Relaxed structures from a DFT study of a free-standing 0.69 nm thick (010) film of PdSi (Pnma); 4 atomic layers

They can include metastable forms, forms that only their symmetry keeps from distorting, and reference structures, such as a clean host or a free molecule. Many lattices were held, and may come from another functional.

A film (8 Pd and 8 Si atoms), relaxed in PBEsol:
16
Lattice="5.5894 0 0 0 6.1375 0 0 0 20.2" pbc="T T F"
Pd 5.535 1.179 7.748
Pd 2.74 1.89 7.748
Si 4.588 3.397 7.691
Si 1.793 5.809 7.691
Si 3.805 0.402 9.221
Si 1.011 2.666 9.221
Pd 2.822 4.257 9.279
Pd 0.027 4.949 9.279
Pd 5.562 1.189 10.921
Pd 2.767 1.88 10.921
Si 4.579 3.471 10.979
Si 1.784 5.735 10.979
Si 3.796 0.328 12.509
Si 1.002 2.741 12.509
Pd 2.849 4.248 12.452
Pd 0.054 4.959 12.452

A film (8 Pd and 8 Si atoms), relaxed in r2SCAN:
16
Lattice="5.5894 0 0 0 6.1375 0 0 0 20.2" pbc="T T F"
Pd 5.536 1.172 7.713
Pd 2.741 1.896 7.713
Si 4.599 3.399 7.662
Si 1.804 5.807 7.662
Si 3.8 0.408 9.197
Si 1.005 2.66 9.197
Pd 2.812 4.266 9.27
Pd 0.017 4.94 9.27
Pd 5.573 1.197 10.93
Pd 2.778 1.872 10.93
Si 4.584 3.477 11.003
Si 1.789 5.729 11.003
Si 3.786 0.33 12.538
Si 0.991 2.738 12.538
Pd 2.848 4.241 12.487
Pd 0.053 4.965 12.487
